Simulation summary

La2Si2O7 with an amorphous structure, reaction La-O + H2O → La-OH + H-O of one molecule with one La-O bond, at one 2.36 Å bond picked for a low product, with the attacked La bonded to 7 O, and the leaving O to 3 La at angles of 109° and 110° to the bond, in the product by r2SCAN+rVV10 (remark: a learned potential made the glass; other bonds change too; the molecule falls apart with no barrier; the attacked bond doesn't fully break) -> QTAIM charge of the attacked La center 2.23 e, AIM charge on the departing oxygen atom -1.34 e, Bader charge of the molecule-derived O -1.35 e, net Bader charge on the transferring H 0.60 e